Computed values

## Rb2PbO3 (Cmc21)
DFT (r2SCAN) results
Rb 4p electron count per atom (filled states): 6.0
rubidium 4p band centre (filled states only, valence band top at zero): -9.41 eV
Pb 6s electron count per atom (filled states): 1.0
lead 6s band centre (filled states only, valence band top at zero): -6.17 eV
Pb 6p electron count per atom (filled states): 1.0
lead 6p band centre (filled states only, valence band top at zero): -2.33 eV

## Cs3AgF5 (P4/mbm)
DFT (r2SCAN) results
Cs 5p electron count per atom (filled states): 5.9
cesium 5p band centre (filled states only, valence band top at zero): -6.26 eV
Ag 4d electron count per atom (filled states): 9.3
silver 4d band centre (filled states only, valence band top at zero): -3.19 eV
F 2p electron count per atom (filled states): 5.7
fluorine 2p band centre (filled states only, valence band top at zero): -2.36 eV

## Y4InN2S (No. 187)
DFT (r2SCAN) results
N 2p electron count per atom (filled states): 4.1
band center ε_2p − EF of occupied N states: -3.70 eV
S 3p electron count per atom (filled states): 4.7
band center ε_3p − EF of occupied S states: -4.62 eV

## Ba6As3S (No. 14)
r2SCAN+rVV10 results
S 3p electron count per atom (filled states): 5.5
band center ε_3p − EF of occupied S states: -3.82 eV

## Rb2CuBrF6 (I4/mmm)
DFT (r2SCAN) results
F 2p electron count per atom (filled states): 5.6
fluorine 2p band centre (filled states only, valence band top at zero): -3.22 eV

## Pd8GeBi2 (No. 12)
DFT (r2SCAN) results
Bi 6s electron count per atom (filled states): 1.7
band center ε_6s − EF of occupied Bi states: -11.33 eV
Bi 6p electron count per atom (filled states): 3.1
band center ε_6p − EF of occupied Bi states: -4.01 eV

## VSeI (I-4m2)
r2SCAN+rVV10 results
V 3d electron count per atom (filled states): 3.7
vanadium 3d band centre (filled states only, valence band top at zero): -1.68 eV
Se 4p electron count per atom (filled states): 4.5
selenium 4p band centre (filled states only, valence band top at zero): -2.82 eV
I 5p electron count per atom (filled states): 5.3
iodine 5p band centre (filled states only, valence band top at zero): -3.10 eV

## FePt4CuGa2 (No. 123)
DFT (r2SCAN) results
Fe 3d electron count per atom (filled states): 6.5
band center ε_3d − EF of occupied Fe states: -3.73 eV
Pt 5d electron count per atom (filled states): 9.1
band center ε_5d − EF of occupied Pt states: -3.74 eV
Cu 3d electron count per atom (filled states): 9.7
band center ε_3d − EF of occupied Cu states: -2.64 eV

## C21H19P (P1)
r2SCAN+rVV10 results
C 2p electron count per atom (filled states): 3.1
carbon 2p band centre (filled states only, valence band top at zero): -5.19 eV
H 1s electron count per atom (filled states): 0.7
hydrogen 1s band centre (filled states only, valence band top at zero): -5.82 eV
P 3p electron count per atom (filled states): 3.0
phosphorus 3p band centre (filled states only, valence band top at zero): -3.29 eV

## K2PtS15 (Cc)
r2SCAN+rVV10 results
K 3p electron count per atom (filled states): 6.0
potassium 3p band centre (filled states only, valence band top at zero): -13.55 eV
Pt 5d electron count per atom (filled states): 8.5
platinum 5d band centre (filled states only, valence band top at zero): -3.54 eV
S 3p electron count per atom (filled states): 4.2
sulfur 3p band centre (filled states only, valence band top at zero): -3.36 eV

## NiPdPuO6 (No. 163)
r2SCAN+U results
Ni 3d electron count per atom (filled states): 8.1
nickel 3d band centre (filled states only, valence band top at zero): -3.16 eV
Pd 4d electron count per atom (filled states): 7.9
palladium 4d band centre (filled states only, valence band top at zero): -4.38 eV
Pu 6d electron count per atom (filled states): 1.5
plutonium 6d band centre (filled states only, valence band top at zero): -4.32 eV

## V8Ga (No. 139)
DFT (r2SCAN) results
V 3d electron count per atom (filled states): 4.0
band center ε_3d − EF of occupied V states: -1.50 eV
Ga 4s electron count per atom (filled states): 1.2
band center ε_4s − EF of occupied Ga states: -7.10 eV
Ga 4p electron count per atom (filled states): 2.7
band center ε_4p − EF of occupied Ga states: -2.95 eV

## VGaAl (No. 65)
DFT (r2SCAN) results
Al 3p electron count per atom (filled states): 2.1
band center ε_3p − EF of occupied Al states: -3.51 eV

## K2AuSbCl6 (P1)
r2SCAN+rVV10 results
K 3p electron count per atom (filled states): 6.0
potassium 3p band centre (filled states only, valence band top at zero): -12.64 eV
Au 5d electron count per atom (filled states): 9.6
gold 5d band centre (filled states only, valence band top at zero): -2.08 eV
Sb 5s electron count per atom (filled states): 1.9
antimony 5s band centre (filled states only, valence band top at zero): -7.30 eV

## TaMoSe2S2 (No. 187)
r2SCAN+rVV10 results
Ta 5d electron count per atom (filled states): 3.8
Mo 4d electron count per atom (filled states): 5.2
band center ε_4d − EF of occupied Mo states: -2.64 eV
Se 4p electron count per atom (filled states): 4.2
band center ε_4p − EF of occupied Se states: -3.14 eV
S 3p electron count per atom (filled states): 4.4

## La3Pt4P4 (No. 71)
DFT (r2SCAN) results
La 5d electron count per atom (filled states): 2.2
band center ε_5d − EF of occupied La states: -3.11 eV
La 4f electron count per atom (filled states): 0.2
band center ε_4f − EF of occupied La states: -2.42 eV
Pt 5d electron count per atom (filled states): 8.9
band center ε_5d − EF of occupied Pt states: -3.95 eV

## Ba5Al5P (P-6m2)
DFT (r2SCAN) results
Ba 5p electron count per atom (filled states): 5.9
band center ε_5p − EF of occupied Ba states: -14.40 eV
Al 3p electron count per atom (filled states): 2.7
P 3p electron count per atom (filled states): 4.8
band center ε_3p − EF of occupied P states: -2.03 eV

## NiPd3Sn6 (No. 14)
DFT (r2SCAN) results
Sn 5p electron count per atom (filled states): 2.5
band center ε_5p − EF of occupied Sn states: -3.34 eV

## Ac(HF)(BF4)2F (No. 11)
DFT (r2SCAN) results
H 1s electron count per atom (filled states): 0.3
hydrogen 1s band centre (filled states only, valence band top at zero): -5.74 eV
F 2p electron count per atom (filled states): 5.5
fluorine 2p band centre (filled states only, valence band top at zero): -2.02 eV

## La2Ag2SnSi (No. 156)
DFT (r2SCAN) results
La 5d electron count per atom (filled states): 2.1
band center ε_5d − EF of occupied La states: -2.53 eV
La 4f electron count per atom (filled states): 0.2
band center ε_4f − EF of occupied La states: -1.82 eV
Ag 4d electron count per atom (filled states): 9.7
band center ε_4d − EF of occupied Ag states: -5.43 eV

## Rb3Sb2I6Cl3 (P-3m1)
r2SCAN+rVV10 results
Rb 4p electron count per atom (filled states): 6.0
rubidium 4p band centre (filled states only, valence band top at zero): -10.73 eV
Sb 5s electron count per atom (filled states): 1.9
antimony 5s band centre (filled states only, valence band top at zero): -8.15 eV
Sb 5p electron count per atom (filled states): 2.3
I 5p electron count per atom (filled states): 5.4

## LaHf4N6 (No. 63)
DFT (r2SCAN) results
N 2p electron count per atom (filled states): 4.1
band center ε_2p − EF of occupied N states: -4.62 eV

## BaSrIrGe (No. 160)
r2SCAN+rVV10 results
Ge 4p electron count per atom (filled states): 3.3
band center ε_4p − EF of occupied Ge states: -3.02 eV

## AlTi2O4 (No. 82)
r2SCAN+U results
Al 3p electron count per atom (filled states): 0.7
aluminum 3p band centre (filled states only, valence band top at zero): -7.05 eV
Ti 3d electron count per atom (filled states): 2.4
titanium 3d band centre (filled states only, valence band top at zero): -2.81 eV
O 2p electron count per atom (filled states): 5.1
oxygen 2p band centre (filled states only, valence band top at zero): -5.91 eV